Computed values

Q: What does LAK on r²SCAN geometries give for an O atom (bonded to 3 In and 1 Zn; 2.87 Å from the defect) at interstitial H (charge -1; as a hydroxyl; nearest metals Zn at 2.4 Å, In at 2.6 Å, In at 2.6 Å, In at 2.7 Å and In at 2.9 Å) in amorphous ternary oxide containing indium and zinc in a mole ratio of 5 to 1 (remark: such values missed their lab check; a learned potential made the glass; metals trap two of the electrons, and in HSE06 such forms are almost never as stable as charge +1; includes a lasting rearrangement of the glass)?
A: The ¹⁷O quadrupolar coupling constant C_Q is -1.38 MHz.

Task: estimate the r²SCAN result for an O atom (bonded to 1 In and 2 Ga; 3.74 Å from the defect) at an O vacancy (charge 0; the missing O was bonded to 3 Ga; nearest metals Ga at 1.5 Å, Ga at 1.5 Å, Ga at 3.4 Å, Ga at 3.7 Å and Ga at 3.7 Å) in amorphous ternary oxide containing indium and gallium in a mole ratio of 1 to 5 (remark: such values missed their lab check; a learned potential made the glass; includes a lasting rearrangement of the glass; the sign means little, as η is near 1).
Answer: ¹⁷O quadrupolar coupling constant C_Q 4.12 MHz and quadrupole asymmetry parameter η 0.92